PbCa$_2$ in No. 62 (calculated at 300 K) was studied in DFT (r2SCAN), where its 50% thermal conductivity accumulation frequency at 100 nm grain size equals 36 cm^-1 and its 90% thermal conductivity accumulation frequency at 100 nm grain size equals 126 cm^-1.